NaNiMnSe3 (P2_1/m, #11) by DFT (r2SCAN) -> local magnetic moment on Ni -1.01 Bohr magnetons, local magnetic moment on Mn 3.75 Bohr magnetons
LiMnF4·H2O (Pnma) by r2SCAN+U shifted to the HSE06 gap -> RI at 589 nm (along a) 1.57, n (E ∥ b, λ = 589 nm) 1.57, refractive index for 589 nm light polarised parallel to the c-axis 1.55
NbFeNi (Imma, #74) by DFT (r2SCAN) -> elastic stiffness constant C11 353 GPa, elastic stiffness constant C12 92.7 GPa, elastic stiffness constant C13 134 GPa, elastic stiffness constant C22 313 GPa, elastic stiffness constant C23 159 GPa, elastic stiffness constant C33 273 GPa
Pd2PtAg2 (R-3m, #166) by DFT (r2SCAN) -> EFG V_zz (Pd) -2.05 ×10²¹ V/m², asymmetry parameter of the electric field gradient at Pd 0.00, magnitude of the Pd quadrupole coupling constant 32.7 MHz, highest pure quadrupole resonance frequency of palladium 9.81 MHz, EFG V_zz (Ag) -1.24 ×10²¹ V/m², asymmetry parameter of the electric field gradient at Ag 0.00